DFT results

CdRhNiHg intermetallic (F-43m, #216) was studied in HSE06, where its elastic stiffness c44 equals 79.40 GPa, its Poisson's ratio (Hill) equals 0.337, its polycrystalline longitudinal elastic wave velocity v<sub>l</sub> equals 4.114 km/s, its S-wave velocity of the polycrystalline material equals 2.038 km/s and its Debye temperature (elastic) equals 271.6 K.
potassium sodium copper arsenide (KNaCuAs) (Ama2, #40) was studied in PBEsol, where its compression modulus equals 27 GPa.
Within PBEsol, CNTi<sub>2</sub>W<sub>2</sub> (Imm2, #44) (remark: without LO-TO splitting) is found to have a highest Γ-point phonon frequency of 710 cm-1.
barium calcium mercury fluoride (BaCaHgF<sub>6</sub>) (Imm2, #44) was studied in PBEsol+D3(BJ), where its calculated electronic band gap equals 3.10 eV.